First-principles data

Crystal & Symmetry & Theory & Cell parameter a [Å] & Lattice parameter c [Å] & Calculated density [g/cm^3] & Mean nearest-neighbor separation [Å] \\
\hline
WReS₂Se₂ & R3m & PBE+D3(BJ) & 3.189 & 37.70 & 8.882 & 2.443 \\